[HSE06 hybrid DFT] oxygen vacancy with incorporated fluorine near the interface between amorphous HfO₂ and the amorphous In₃GaZn₂O₈ beneath it, 0.0 Å into the amorphous HfO2 from interface 2 (remark: one site in one model; includes a wider rearrangement of the stack; a lower structure may be missing; not checked against measurements): energy to release F to an interstitial site 5.7 Å into amorphous HfO₂, Fermi level at the VBM of amorphous In₃GaZn₂O₈ = 1.31 eV